Computed values

Within SevenNet-0 (machine-learned potential), tetragonal VCr₂CoRh₄ in I4/mmm, no. 139 is found to have a θD from the mean sound velocity of 307.9 K.
Within mTASK, the (010) surface of CuAlSeTe in Cc (12.2 Å film) is found to have a CBM depth below vacuum of 3.11 eV.
Within vdW-DF-cx, germanium incorporated on the arsenic sublattice (GeAs) in monoclinic Co₂AsO₄Cl in P2₁/m, no. 11 (1 out of 4) (remark: doubtful: it includes the strain energy of another functional's geometry) is found to have a substitutional energy of -1.43 eV.
Within rVV10, a freestanding sheet of rhombohedral ordered Zr₀.₇₅Ti₀.₂₅Te₂ in R-3m, no. 166 (N = 2 layers) is found to have a vacuum work function of 5.05 eV.
The (100) surface of Ba3GeO in Pnma (15.1 Å film) was studied in sX-LDA, where its CBM depth below vacuum equals 1.93 eV.
Within r2SCAN, the (1 1 0) face of tetragonal NbRh₈ in I4/mmm, no. 139 (11.4 Å thick film) is found to have a mean NN distance of 2.665 angstrom, a height difference between the highest and lowest nuclei in the film of 9.448 angstrom and a minimum interatomic distance of 2.651 angstrom.
Within SevenNet-0+D3(BJ) (machine-learned potential), a freestanding sheet of monoclinic AlB₃N₂P₂ in Cm, no. 8 (N = 2 layers) is found to have a cleavage energy Ecl of 0.71 J/m^2.
Vanadium incorporated on the strontium sublattice in monoclinic SrWO₄ in C2/c, no. 15 (1 out of 4) was studied in optPBE-vdW, where its total spin moment ms of the cell equals 3 μ_B and its largest local spin magnetic moment μ_spin equals 2.590 μ_B.
Cr substituting for Ga (site 1 of 2) in γ-GaSe in R3m (1 in 14) was studied in rVV10, where its total spin moment ms of the cell equals 3 μ_B and its largest local spin magnetic moment μ_spin equals 2.859 μ_B.
Within PET-MAD-S 1.6 (machine-learned potential), the (100) surface of NaSr3Sb2H in Immm (7.1 Å film) is found to have a specific surface energy of 0.99 J/m^2.
Within MACE-MPA-0 (machine-learned potential), N substituting for O (next to 2 Bi and 1 In) in InBiO4 in Cmmm (1 in 16) is found to have a substitutional energy of 4.10 eV.
Within PBEsol, triclinic ordered PbSnS₁.₅Te₀.₅ in P-1, no. 2 (remark: doubtful: it relaxed to a cell whose proportions differ from the given one's by over 8%; without LO-TO splitting) is found to have a maximum zone-center phonon frequency (no LO-TO splitting) of 195 cm-1.
Within GW (G0W0@r²SCAN), Nb substituting for Si in Mg2SiO4 in Cmc21 (1 in 6) is found to have a calculated width of the largest electronic gap close to EF of 3.501 eV and a calculated energy gap between occupied and unoccupied states of 3.501 eV. In the lab, undoped Mg2SiO4 (forsterite, Pnma) shows a band gap of 7.8 eV.
Se substituting for Te in LaYBiTe in R3m (1 in 7) was studied in r²SCAN+D3(BJ), where its density of states within about 0.4 eV of the Fermi energy equals 0.445 states/eV per atom.
Within r2SCAN, a neutral Al-on-Sn antisite (site 3 of 4) in ZrMn6AlSn5 in P-6m2 (39-atom cell, from the pure elements) (remark: doubtful: it includes the strain energy of another functional's geometry) is found to have an E_f of -0.49 eV.
tetragonal KLi₂SbSe₄ in I-42m, no. 121 was studied in PBEsol (remark: doubtful), where its static k value equals 9.0.